According to r²SCAN ΔSCF on r²SCAN+rVV10 geometries, a C atom (in C3H10N, which has no bond to the surface; bonded to 3 H and N; one of 3 alike) of reacted NMe3 (turned into C3H10N (with H from the slab, with no bond to the surface)) on SiO2 (amorphous, 4.1 surface OH per nm²) (adsorbate coverage of 0.69 per nm²) (remark: its lab check passed, but had no case like this; one small patch, and a learned potential made the glass; the surface is metastable, as it has a lower form; other products may be lower) has a core-level C 1s binding energy (from the vacuum level of the adsorbate-free surface, calibrated to one measured line) of 292.22 eV.